Computed values

formula; symmetry; method; sizes of spin moments (with spin-orbit coupling, Ir) [μB]
monoclinic IrClF4; P2_1; r2SCAN+rVV10; 0.72